Calculations on Al on Ga's site next to a vacancy of Ga in β-Ga2O3 [C2/m] (charge -3, on the Ga site with 4 O at 1.84 to 1.87 Å) with r2SCAN (remark: such values missed their lab check, which had only other elements) yield an initial-state Ga 2p core-level shift (CLS) in binding energy vs. pristine bulk, mean over 4 atoms 2.8 Å from the defect centre of -1.18 eV and an initial-state Ga 2p core-level shift (CLS) in binding energy vs. pristine bulk, mean over 3 atoms 3.4 Å from the defect centre of -1.02 eV.